When an O atom (bonded to 2 Ga and 1 Zn at 1.81 to 2.07 Å) (the lower in coupling of 2 such) in amorphous InGaZnO_x (In/Ga/Zn molar ratio 1/3/2) (defect-free, quenched sample 7) is calculated with HSE06 on r2SCAN geometries (remark: such values missed their lab check; a learned potential made the glass), the ¹⁷O quadrupolar coupling constant C_Q is 4.08 MHz.
When an O atom (bonded to 2 In, 1 Ga and 1 Zn; 2.61 Å from the defect) at interstitial H (charge -1; as a hydroxyl; nearest metals In at 2.5 Å, In at 2.7 Å, Ga at 2.9 Å, In at 3.0 Å and Ga at 3.0 Å) in low-density amorphous structure of InGaZnO4 at 5.53 grams per cubic centimetre is calculated with LAK on r2SCAN geometries (remark: such values missed their lab check; a learned potential made the glass; it may ionize in a larger cell; metals trap two of the electrons, and in HSE06 such forms are almost never as stable as charge +1; the sign means little, as η is near 1), the ¹⁷O quadrupolar coupling constant C_Q is 1.81 MHz.
When an O atom (bonded to 2 In and 2 Ga at 1.86 to 2.34 Å) in amorphous InGaZnO_x (In/Ga/Zn molar ratio 3/1/2) (defect-free, quenched sample 5) is calculated with HSE06 on r2SCAN geometries (remark: such values missed their lab check; a learned potential made the glass), the ¹⁷O quadrupolar coupling constant C_Q is 3.48 MHz.
When an O atom (bonded to 3 In and 1 Zn; 3.32 Å from the defect) at an O vacancy holding one H (charge +1; as H on metal; the missing O was bonded to 2 In and 2 Zn; nearest metals Zn at 2.0 Å, In at 2.1 Å, In at 2.4 Å, Zn at 2.6 Å and Zn at 3.1 Å) in amorphous InGaZnO_x (In/Ga/Zn molar ratio 3/1/1) is calculated with DFT (r2SCAN) (remark: such values missed their lab check; a learned potential made the glass; the sign means little, as η is near 1), the ¹⁷O quadrupolar coupling constant C_Q is -2.21 MHz and the EFG asymmetry parameter η is 0.94.
We ran DFT (r2SCAN) on an O atom (bonded to 4 In at 2.16 to 2.28 Å) in amorphous indium-gallium oxide (3:1 In:Ga) (defect-free, quenched sample 2) (remark: such values missed their lab check; a learned potential made the glass) and found that its ¹⁷O quadrupolar coupling constant C_Q is 1.51 MHz and its EFG asymmetry parameter η is 0.89.
When an O atom (bonded to 2 In and 1 Ga at 1.88 to 2.22 Å) in amorphous InGaZnO_x (In/Ga/Zn molar ratio 4/2/3) (defect-free, quenched sample 3) is calculated with r2SCAN with semicore states (remark: such values missed their lab check; a learned potential made the glass), the ¹⁷O quadrupolar coupling constant C_Q is 2.80 MHz.
When an O atom (bonded to 1 In, 1 Ga and 2 Zn; 3.18 Å from the defect) at interstitial H (charge -1; as H on metal; nearest metals Zn at 1.7 Å, Zn at 1.7 Å, Zn at 1.8 Å, In at 2.9 Å and Zn at 3.3 Å) in amorphous InGaZnO_x (In/Ga/Zn molar ratio 5/1/6) is calculated with LAK on r2SCAN geometries (remark: such values missed their lab check; a learned potential made the glass; usually not the lowest form at this charge; includes a lasting rearrangement of the glass), the ¹⁷O quadrupolar coupling constant C_Q is -1.82 MHz.
We ran LAK on r2SCAN geometries on an O atom (bonded to 3 Ga; to 2 Ga without the defect; 3.56 Å from the defect) at interstitial H (charge -1; as a hydroxyl; nearest metals Ga at 2.4 Å, Ga at 2.4 Å, Ga at 2.8 Å, Ga at 3.0 Å and Ga at 3.3 Å) in amorphous Ga2O3 (remark: such values missed their lab check; a learned potential made the glass; metals trap two of the electrons, and in HSE06 such forms are almost never as stable as charge +1; includes a lasting rearrangement of the glass; the sign means little, as η is near 1) and found that its ¹⁷O quadrupolar coupling constant C_Q is -4.41 MHz.
When an O atom (bonded to 2 Ga and 2 Zn at 1.87 to 2.45 Å) in amorphous gallium-zinc oxide (1:2 Ga:Zn) (defect-free, quenched sample 1) is calculated with HSE06 on r2SCAN geometries (remark: such values missed their lab check; a learned potential made the glass), the ¹⁷O quadrupolar coupling constant C_Q is -2.31 MHz.
We ran LAK on r2SCAN geometries on an O atom (bonded to 2 Ga and 1 Zn; 3.23 Å from the defect) at an O vacancy holding one H (charge +1; as H on metal; the missing O was bonded to 1 In and 2 Ga; nearest metals Ga at 1.7 Å, Ga at 1.9 Å, In at 2.2 Å, Ga at 3.4 Å and In at 3.4 Å) in amorphous InGaZnO_x (In/Ga/Zn molar ratio 1/4/1) (remark: such values missed their lab check; a learned potential made the glass) and found that its ¹⁷O quadrupolar coupling constant C_Q is 5.24 MHz.
When an O atom (bonded to 3 In and 2 Zn; 3.59 Å from the defect) at interstitial H (charge -1; as H on metal; nearest metals Zn at 1.6 Å, In at 2.3 Å, In at 2.5 Å, Zn at 2.8 Å and In at 3.1 Å) in amorphous indium-zinc oxide (1:2 In:Zn) is calculated with HSE06 on r2SCAN geometries (remark: such values missed their lab check; a learned potential made the glass; the structure isn't a minimum in HSE06; usually not the lowest form at this charge; includes a lasting rearrangement of the glass), the ¹⁷O quadrupolar coupling constant C_Q is -1.86 MHz.
When an O atom (bonded to 3 In and 1 Ga; 3.19 Å from the defect) at an O vacancy (charge 0; the missing O was bonded to 4 In; nearest metals In at 1.7 Å, In at 2.1 Å, In at 2.5 Å, In at 2.6 Å and Ga at 3.8 Å) in amorphous indium-gallium oxide (1:1 In:Ga) is calculated with LAK on r2SCAN geometries (remark: such values missed their lab check; a learned potential made the glass; includes a lasting rearrangement of the glass), the ¹⁷O quadrupolar coupling constant C_Q is 2.61 MHz.
We ran HSE06 on r2SCAN geometries on an O atom (bonded to 4 In; 3.24 Å from the defect) at an O vacancy holding one H (charge -1; as H on metal; the missing O was bonded to 3 In; nearest metals In at 2.0 Å, In at 2.0 Å, In at 2.2 Å, In at 3.3 Å and In at 3.8 Å) in amorphous indium-zinc oxide (2:1 In:Zn) (remark: such values missed their lab check; a learned potential made the glass; the structure isn't a minimum in HSE06; it may ionize in a larger cell; metals trap two of the electrons, and in HSE06 such forms are almost never as stable as charge +1; includes a lasting rearrangement of the glass) and found that its ¹⁷O quadrupolar coupling constant C_Q is 2.55 MHz.
We ran LAK on r2SCAN geometries on an O atom (bonded to 1 In, 1 Ga and 1 Zn; 3.36 Å from the defect) at interstitial H (charge -1; as a hydroxyl; nearest metals In at 2.5 Å, In at 2.6 Å, In at 2.6 Å, Ga at 2.9 Å and In at 3.0 Å) in amorphous InGaZnO_x (In/Ga/Zn molar ratio 1/2/1) (remark: such values missed their lab check; a learned potential made the glass; it may ionize in a larger cell; metals trap two of the electrons, and in HSE06 such forms are almost never as stable as charge +1; includes a lasting rearrangement of the glass) and found that its ¹⁷O quadrupolar coupling constant C_Q is 5.65 MHz.
When an O atom (bonded to 3 Ga; 3.73 Å from the defect) at an O vacancy holding one H (charge +1; as H on metal; the missing O was bonded to 1 In and 2 Ga; nearest metals Ga at 2.0 Å, In at 2.0 Å, Ga at 2.4 Å, Ga at 3.5 Å and Zn at 3.5 Å) in amorphous InGaZnO_x (In/Ga/Zn molar ratio 2/3/1) is calculated with DFT (r2SCAN) (remark: such values missed their lab check; a learned potential made the glass), the ¹⁷O quadrupolar coupling constant C_Q is 4.84 MHz and the EFG asymmetry parameter η is 0.33.
When an O atom (bonded to 3 In and 1 Ga; 2.49 Å from the defect) at interstitial H (charge -1; as a hydroxyl; nearest metals Ga at 2.4 Å, In at 2.6 Å, In at 2.7 Å, In at 3.2 Å and In at 3.2 Å) in amorphous InGaZnO_x (In/Ga/Zn molar ratio 2/2/1) is calculated with HSE06 on r2SCAN geometries (remark: such values missed their lab check; a learned potential made the glass; metals trap two of the electrons, and in HSE06 such forms are almost never as stable as charge +1; includes a lasting rearrangement of the glass), the ¹⁷O quadrupolar coupling constant C_Q is 1.61 MHz.
When an O atom (bonded to 2 In and 2 Ga; 3.49 Å from the defect) at interstitial H (charge +1; as a hydroxyl; nearest metals In at 2.7 Å, In at 2.7 Å, In at 2.8 Å, In at 3.2 Å and Ga at 3.4 Å) in amorphous InGaZnO_x (In/Ga/Zn molar ratio 2/1/1) is calculated with DFT (r2SCAN) (remark: such values missed their lab check; a learned potential made the glass), the ¹⁷O quadrupolar coupling constant C_Q is 3.28 MHz and the EFG asymmetry parameter η is 0.52.
We ran DFT (r2SCAN) on an O atom (bonded to 3 In and 1 Zn; 2.68 Å from the defect) at an O vacancy (charge 0; the missing O was bonded to 1 In and 2 Zn; nearest metals In at 1.2 Å, Zn at 2.3 Å, Zn at 2.4 Å, In at 3.0 Å and Zn at 3.1 Å) in amorphous InGaZnO_x (In/Ga/Zn molar ratio 2/1/3) (remark: such values missed their lab check; a learned potential made the glass; includes a lasting rearrangement of the glass) and found that its ¹⁷O quadrupolar coupling constant C_Q is 3.12 MHz and its EFG asymmetry parameter η is 0.48.
We ran r2SCAN with semicore states on an O atom (bonded to 1 In, 1 Ga and 2 Zn at 1.87 to 2.17 Å) in amorphous In-Ga-Zn oxide (In:Ga:Zn = 1:1:2) (defect-free, quenched sample 4) (remark: such values missed their lab check; a learned potential made the glass) and found that its ¹⁷O quadrupolar coupling constant C_Q is 2.38 MHz.
We ran HSE06 on r2SCAN geometries on an O atom (bonded to 3 Ga at 1.83 to 2.00 Å) in amorphous gallium-zinc oxide (2:1 Ga:Zn) (defect-free, quenched sample 1) (remark: such values missed their lab check; a learned potential made the glass) and found that its ¹⁷O quadrupolar coupling constant C_Q is 5.76 MHz.
When an O atom (bonded to 1 In and 3 Zn; 3.71 Å from the defect) at an O vacancy (charge 0; the missing O was bonded to 3 In; nearest metals In at 1.8 Å, In at 1.9 Å, In at 2.3 Å, Zn at 3.1 Å and Zn at 3.2 Å) in amorphous In-Zn oxide (In:Zn = 1:5) is calculated with LAK on r2SCAN geometries (remark: such values missed their lab check; a learned potential made the glass), the ¹⁷O quadrupolar coupling constant C_Q is -2.57 MHz.
When an O atom (bonded to 1 In, 1 Ga and 1 Zn; to 2 In, 1 Ga and 1 Zn without the defect; 1.54 Å from the defect) at interstitial H (charge -1; as a hydroxyl; nearest metals Ga at 2.4 Å, Ga at 2.6 Å, Zn at 2.6 Å, In at 2.7 Å and In at 2.8 Å) in amorphous InGaZnO_x (In/Ga/Zn molar ratio 5/1/3) is calculated with HSE06 on r2SCAN geometries (remark: such values missed their lab check; a learned potential made the glass; it may ionize in a larger cell; metals trap two of the electrons, and in HSE06 such forms are almost never as stable as charge +1; includes a lasting rearrangement of the glass), the ¹⁷O quadrupolar coupling constant C_Q is -3.07 MHz.
When an O atom (bonded to 3 In at 2.03 to 2.09 Å) in amorphous InGaZnO_x (In/Ga/Zn molar ratio 3/2/1) (defect-free, quenched sample 1) is calculated with DFT (r2SCAN) (remark: such values missed their lab check; a learned potential made the glass), the ¹⁷O quadrupolar coupling constant C_Q is 5.10 MHz and the EFG asymmetry parameter η is 0.23.
When an O atom (bonded to 1 Ga and 2 Zn; 2.80 Å from the defect) at an O vacancy holding two H (charge 0; as two H on metals; the missing O was bonded to 1 Ga and 3 Zn; nearest metals Ga at 1.9 Å, Zn at 2.0 Å, Zn at 2.0 Å, Zn at 2.3 Å and Ga at 3.4 Å) in amorphous InGaZnO_x (In/Ga/Zn molar ratio 1/3/6) is calculated with DFT (r2SCAN) (remark: such values missed their lab check; a learned potential made the glass; the sign means little, as η is near 1), the ¹⁷O quadrupolar coupling constant C_Q is 4.25 MHz and the EFG asymmetry parameter η is 0.90.
When an O atom (bonded to 3 In; 3.05 Å from the defect) at interstitial H (charge -1; as a hydroxyl; nearest metals In at 2.7 Å, In at 2.8 Å, In at 2.9 Å, In at 3.0 Å and In at 3.1 Å) in amorphous In2O3 is calculated with DFT (r2SCAN) (remark: such values missed their lab check; a learned potential made the glass; it may ionize in a larger cell; metals trap two of the electrons, and in HSE06 such forms are almost never as stable as charge +1), the ¹⁷O quadrupolar coupling constant C_Q is 5.60 MHz and the EFG asymmetry parameter η is 0.16.
We ran HSE06 on r2SCAN geometries on an O atom (bonded to 1 Ga and 3 Zn at 1.83 to 2.07 Å) in amorphous Ga-Zn oxide (Ga:Zn = 1:1) (defect-free, quenched sample 1) (remark: such values missed their lab check; a learned potential made the glass) and found that its ¹⁷O quadrupolar coupling constant C_Q is 2.82 MHz.